Na3La3PaS8 (R-3m) | r²SCAN+rVV10 | effective mass of electrons in the (001) plane 1.3 m_0 | me* along c 1.0 m_0